Compound & Symmetry & Theory & ⟨d_NN⟩ (Li site, 2-fold coordination) [Å] \\
\hline
In3Li5O4 & P2 & r²SCAN & 1.845 \\
Li2InGaO4 & P2/m & PBEsol & 2.184 \\
LiCo2AlO4 & C2/m & PBEsol & 2.005 \\